DFT results

According to PBEsol, InBr₂I (space group P6₃/mmc) has an effective mass of electrons of 0.58 m_e. At the PET-OMAD-S (machine-learned potential) level, ordered Ba₀.₅Ca₀.₅CuAg (space group P-3m1) (remark: without LO-TO splitting) shows a maximum zone-center phonon frequency (no LO-TO splitting) of 186 1/cm. According to PET-OMAD-S (machine-learned potential), NbW₄Mo (space group C2/m) (under an applied pressure of 4 GPa) (remark: without LO-TO splitting) has a maximum zone-center phonon frequency (no LO-TO splitting) of 268 1/cm. According to WC, KGaSe₂ (space group C2/c) (biaxially strained by +2.4% in the (001) plane) has a calculated band gap of 2.4 eV. According to PET-OMAD-S (machine-learned potential), Ti2TaW5 (space group C2/m) (+1.5% biaxial strain in the (001) plane) has a lowest optical phonon frequency at Γ (imaginary shown as negative) of 117.4 1/cm. According to MACE-MPA-0 (machine-learned potential), Ag₂AuTlTiSe₄ (space group P-42m) has a formation energy per atom of -0.5 eV/atom. At the optB88-vdW level, BaSrGe4As4 (space group P2/m) shows a calculated band gap of 0.0 eV. At the HSE06 level, InAl₂NP₂ (space group I-4m2) ([100]–[001] shear strain: +0.75%) shows a calculated min. direct gap of 1.058 eV. At the LDA level, TaPt (space group Pmma) (uniaxial ε_[001] = +2%, ε_⊥ = 0) shows an electronic density of states near the Fermi level (within about 0.2 eV) of 0.850 states/eV per atom and a mean magnitude of the group velocity on the Fermi surface of 3.797 10⁵ m/s. At the HSE06 level, Nb₂MnRu (space group Fm-3m) shows a formation energy per atom of 0.1 eV/atom. At the PET-OMAD-S (machine-learned potential) level, NbWMo₂ (space group F-43m) shows a polycrystalline longitudinal elastic wave velocity v_l of 5.399 km/s, a transverse elastic wave velocity in the polycrystal of 2.653 km/s and an elastic-constant Debye temperature T_D of 352.8 K. According to r²SCAN+D3(BJ), LaSc2H3At6 (space group Cm) has an atomic volume of 28 A^3/atom. According to LDA, YSH (space group P63/mmc) has a lowest optical phonon frequency at Γ (imaginary shown as negative) of 137.4 1/cm. At the r2SCAN level, ordered In₀.₂Al₀.₈Sb₀.₂As₀.₈ (space group Imm2) (under an applied pressure of 6 GPa) shows a lowest optical phonon frequency at Γ (imaginary shown as negative) of 38.80 1/cm. At the r2SCAN level, CsH₂As (space group C2) shows a static k value of 9. According to r²SCAN+D3(BJ), ordered GaTe₀.₇₅Se₀.₂₅ (space group P3m1) (under an applied pressure of 3 GPa) (remark: without LO-TO splitting) has a maximum zone-center phonon frequency (no LO-TO splitting) of 309 1/cm.